Within r²SCAN molecular dynamics, a PKA on the O sublattice of HfO$_{2}$ (monoclinic baddeleyite structure, axes a < b < c, β = 99°, bonded to 3 Hf, 192-atom cell at 0 K, kicked about 3° off [100], 34° from pointing at a bonded neighbour, on a line that passes 1.1 Å from the O atom 2.8 Å ahead) (remark: not checked against measurements) is found to have a stored defect energy after relaxation (27.1 eV PKA) of 4.92 eV and a stored defect energy after relaxation (29.7 eV PKA) of 4.92 eV.